Computed values

Q: What does transition-state theory on optB88-vdW//r2SCAN+rVV10 give for methoxo(methyl)bis(methylcyclopentadienyl)hafnium adsorbed on bare cubic TaN(100), distorted (1.54 nm² cell) (remark: not checked against measurements; a structure isn't fully relaxed; its electronic state is in doubt; the ideal slab's distortion is peculiar to this cell)?
A: The Arrhenius desorption activation energy of the intact molecule at 250 °C is 1.98 eV, the lg(k_des/s⁻¹), molecular desorption, T = 150 °C is -2.1, the lg(k_des/s⁻¹), molecular desorption, T = 250 °C is 2.5, the lg(k_des/s⁻¹), molecular desorption, T = 350 °C is 5.5 and the lg(k_des/s⁻¹), molecular desorption, T = 450 °C is 7.7.

Q: What does r2SCAN+rVV10 give for the reaction InBr2* + F* + SiBr4(g) → InBr3* + SiFBr3(g) at a top In atom (originally bonded to 6 F) on InF3(01-12) (1.17 nm² cell) (remark: not checked against measurements; a state may be metastable)?
A: The ΔE of ligand uptake is -0.52 eV.

Q: What does r2SCAN+rVV10//rev-vdW-DF2 give for the bond-breaking step that turns adsorbed CH3C into adsorbed CH2C plus hydrogen adatom on Al/Ni-terminated NiAl(110) (remark: not checked against measurements)?
A: The surface reaction energy ΔE, each adsorbate in its own cell is 0.12 eV.

Task: estimate the r2SCAN-D4//ωB97X-D3(BJ) result for the gas-phase dissociative ionization e⁻ + MoH2F → MoH2 + F⁺ + 2 e⁻ (remark: not checked against measurements).
Answer: thermodynamic threshold (T = 0 K) 22.77 eV

Task: estimate the PBEsol on HSE06 geometries result for the point defect Mn_Si in diamond cubic silicon (charge 0, spin 3/2, about C3v symmetry, nucleus: Si with 3 Si at 2.33 to 2.34 Å and 1 Mn at 2.42 Å, 2.42 Å from the atom with the most spin) (remark: may be spin-contaminated).
Answer: Voronoi spin population of the atom 0.056 electrons

Task: estimate the scalar-relativistic Hartree-Fock result for an isolated pair of neutral Be and Ru atoms (lowest electronic state found, relative to the separate atoms) (remark: not checked against measurements).
Answer: V(r = 1.5 Å) 3.157 eV, V(r = 1.6 Å) 1.978 eV and V(r = 1.8 Å) 0.857 eV

Task: estimate the PBEsol ΔSCF on r2SCAN+rVV10 geometries result for a C atom (in C9H24HfN3; bonded to 2 H, N and C; one of 3 alike) of the adsorbed product of the step Hf(NEtMe)4 → Hf(NEtMe)3* + NEtMe* on bare (100)-oriented germanium surface with asymmetric dimers in a primitive (2×2) pattern (coverage 0.78 per nm²) (remark: its lab check passed, but had no case like this; the product may have lower forms).
Answer: C 1s core-electron binding energy (CEBE) from the adsorbate-free substrate's vacuum level on a scale anchored to one measured line 290.70 eV

Task: estimate the PBEsol ΔSCF on r2SCAN+rVV10 geometries result for a Cl atom (bonded to Ta; Cl-Ta 2.32 Å) of intact adsorbed TaCl5 on bare amorphous InGaZnO4 (coverage 0.86 per nm²) (remark: its lab check passed, but had no case like this; one small patch, and a learned potential made the glass; partly dissociated, with a bond stretched by over 18%; a bond of the surface opens).
Answer: Cl 2p3/2 core-electron binding energy (CEBE) from the adsorbate-free substrate's vacuum level on a scale anchored to one measured line 204.49 eV

Task: estimate the HSE06 result for the point defect Al_Si in β-silicon nitride (in its lowest form at each charge) (remark: not checked against measurements).
Answer: charge-state transition level (-/0) referenced to the VBM 0.59 eV, shift per unit pressure of the (0/-1) defect level measured from the valence band edge, E_T − E_V -2 meV/GPa and rate of change with pressure of E_C − E_T for the (0/-1) level 16 meV/GPa

Task: estimate the PBE0-D3(BJ)//ωB97X-D3(BJ) result for the gas-phase dissociation ZrCl2(OiPr) → ZrCl(OiPr) + Cl (remark: not checked against measurements; a ground state's spin is unsure).
Answer: dissociation energy at 0 K 5.34 eV

Q: What does PBEsol + defect scattering theory give for the point defect Ca_Rh in rhodium (space group Fm-3m)?
A: The residual resistivity per atomic percent in the dilute limit is 3.24 μΩ cm per at.%.

Task: estimate the r²SCAN result for W migration by the interstitial mechanism in HfN (space group Fm-3m).
Answer: net Bader charge of the W atom in the transition state 0.06 e, μ(W) at the transition state 0.0 Bohr magnetons, V_rel (saddle point) 29.4 Å3, shortest W-N interatomic distance at the saddle point 2.07 angstrom and shortest W-Hf interatomic distance at the saddle point 2.31 angstrom

Task: estimate the r2SCAN+rVV10 result for a shorted capacitor of tetragonal (P4mm) KNbO3 (001) between Ag(001) electrodes (16 cation planes thick, ending in NbO2 below and KO above, fcc Ag strained to fit the film, abrupt single-domain model, polarized toward the top interface, at the interface that the polarization points away from) (remark: not checked against measurements).
Answer: interlayer spacing between the last cation layer of the film and the first electrode layer 2.71 angstrom, vertical buckling in the electrode's terminating layer at the interface 0.00 angstrom, areal Bader charge density of the nearer half of the electrode 0.73 e/nm², average Bader charge per O atom in the film's outermost O layer -1.21 e and Δz_max of the film's O beyond its outermost cations 0.25 angstrom

Task: estimate the r²SCAN result for H_i defect in amorphous Ga-Zn oxide, cation ratio Ga:Zn = 2:1 (charge -1, with H bonded to Ga at 1.69 Å, Ga at 1.76 Å, and 2.45 Å from the nearest O) (remark: a learned potential made the glass; this method's wavenumbers just missed their lab check).
Answer: highest-frequency H vibrational mode (harmonic) 1508 cm^-1 and net atomic charge of H from Bader analysis -0.46 e

Q: What does rev-vdW-DF2 give for CHCHO(a) → C2H2(a) + O(a) on the Mo(111) facet?
A: The d_TS(C-O), breaking bond is 1.93 angstrom, the ν_imag of the transition state (magnitude, slab frozen) is 379 cm^-1, the Q_ads^TS (Bader, net) is -1.82 e and the ZPE correction to the forward barrier is -0.12 eV.

Task: estimate the r2SCAN on r2SCAN+rVV10 geometries result for a C atom (in C2H7OSi; bonded to 3 H and Si; one of 2 alike) of the adsorbed product of the step O-SiMe2(NMe2)* + H2O → O-SiMe2(OH)* + HNMe2 (earlier: SiMe2(NMe2)2 binds at O-H and loses NMe2 as HNMe2) on α-cristobalite SiO2(101) with 4.9 Q³ silanols/nm² (coverage 0.61 per nm²) (remark: the product may have lower forms).
Answer: ground-state q_Bader(C) -0.77 e, Q_Bader of C (final state, incl. core-hole charge) -1.40 e and change in adsorbate Bader electron population from the ground state to the core-hole state (overestimates electron transfer) 0.08